First-principles data

[MACE-MPA-0 (machine-learned potential)] ordered ZrTe₀.₅Se₁.₅ (space group #8): formation energy = -1.08 eV/atom
[rVV10] zirconium tantalum molybdenum sulfide (ZrTa₂MoS₈) (space group #25), neutral Mo_Ta (site 2 of 2), supercell size: 24 atoms, reference: pure elements: formation energy = 0.71 eV
[DFT-PBEsol] indium chromium oxide (InCrO₂) (space group #166), (112̄0) surface plane, thickness t = 9.0 Å: spin polarisation near the Fermi level = 63.32 %, largest spin moment on one atom = 2.386 μB
[DFT-HSE06] Ni3CuS8 (space group R-3), neutral S vacancy (next to 3 Ni and 1 S), 24-atom cell: density of states within about 0.4 eV of the Fermi level = 0.357 states/eV per atom
[DFT-PBEsol] rubidium bismuth bromide (RbBi₂Br₇) (space group #2), (110) surface plane, thickness t = 12.7 Å: surface energy = 0.19 J/m2
[DFT-PBEsol] intermetallic Hf₃Zr₅In₂Bi₂ (space group #44): volume = 22.1 Å³/atom
[PBEsol+DMFT] RhCoP (space group P4/nmm), neutral Co vacancy, 24-atom cell: largest lasting moment of a d shell in the paramagnet = 0.276 μB, largest instantaneous moment of a d shell = 1.393 μB
[SCAN] Bi4S5Se (space group C2/m), (010) surface, 6.1 Å film: electron affinity = 4.68 eV
[DFT-PBEsol] ordered Mg₀.₄Cd₀.₆S (space group #119), (100) surface plane, thickness t = 4.1 Å: electron affinity = 3.71 eV
[DFT-PBEsol] Pd5Sn (space group R32), (10-10) surface, 4.2 Å film: surface energy = 1.77 J/m2
[DFT-HSE06] Cd₈SeSTe₆ (space group #6) (remark: doubtful: it includes the strain energy of another functional's geometry): energy of mixing from Cd4STe3 and Cd4SeTe3 in the R3m structure = -0.420 meV/atom
[MACE-MPA-0 (machine-learned potential)] intermetallic Y₃Ni₈Ga (space group #8), neutral v_Y (next to 3 Ga, 12 Ni and 1 Y), supercell size: 36 atoms, reference: pure elements: formation energy = 1.61 eV
[DFT-r2SCAN] barium zinc antimonide (BaZn₂Sb₂) (space group #164), (112̄0) surface plane, thickness t = 9.1 Å: surface energy = 0.41 J/m2
[DFT-r2SCAN] Al₈P₂As₃Sb₃ (space group #8), Sn_Sb (site 3 of 3), 1 in every 6 substituted: lattice constant a = 27.10 Å, lattice constant b = 4.057 Å, lattice constant c = 7.170 Å, mean distance from the doped site to its 4 nearest neighbours = 2.623 Å, change in volume per atom = -0.018 %
[rVV10] InSb5Te9 (space group Cm), sheet, 2 layers (remark: doubtful): ionization energy = 5.14 eV
[DFT-r2SCAN] barium yttrium zinc germanide (BaYZn₂Ge₂), film, in (112̄0) orientation,, film thickness ~8 Å, plane indexed on the ordered lattice: work function = 3.33 eV